First-principles data

| Crystal | Symmetry | Case | Functional | Remark | Result |
|---|---|---|---|---|---|
| trigonal Sr₂MgH₆ | #164 | aluminum at the magnesium position | r2SCAN with HSE06 band edges | - | transition level above valence band (+1/0) 3.70 eV; transition level below conduction band (+1/0) 0.02 eV |
| cubic Ba₂ZrRuO₆ | #225 | dilute boron at the oxygen position | DFT (r2SCAN) | with a chemical potential of -2.23 eV for the replaced atom | heat of solution from its element 3.82 eV |